Simulation summary

When Cs₂AlF₅ (cesium pentafluoroaluminate) [P4/mmm, No. 123] is calculated with DFT (r2SCAN), the unit cell dimension a is 6.589 Å and the c lattice constant is 3.840 Å.
We ran DFT (r2SCAN) on the (100) surface of NaMg₂AlS₄ [I4̄2m, No. 121] (d_slab = 12.0 Å) and found that its surface energy σ is 0.81 J/m2.